{"formula": "Lu2Sc2N2O3", "sg": "Cm, no. 8", "xc": "DFT-r2SCAN", "mean bond length at the Lu site for 3-fold coordination [angstrom]": 2.179, "mean bond length at the Sc site for 3-fold coordination [angstrom]": 2.103}